First-principles data

Q: What does ωB97M-V//r²SCAN+rVV10 give for the reaction O-H* + InMe3 → O-InMe2* + CH4 (InMe3 = trimethylindium) at a full inhibitor layer of (dimethylamino)trimethylsilane (bound by SiMe3(NMe2) + H* → SiC3H9* + C2H7N; 2.5 per nm²) on amorphous HfO<sub>2</sub> with 6.7×10¹⁴ OH/cm² (1.19 nm² supercell) (remark: not checked against measurements; one patch of a glass that a learned potential made)?
A: The transition-state energy (relative to the separated reactants) is -0.17 eV, the activation barrier (from the adsorbed state) is 0.73 eV, the shift of the transition-state energy by the inhibitor (inhibited less uninhibited surface, each at its best site) is 0.42 eV, the reaction energy (from the separated reactants to the adsorbed products) is -1.07 eV and the reaction energy (from the separated reactants to the separated products) is -1.83 eV.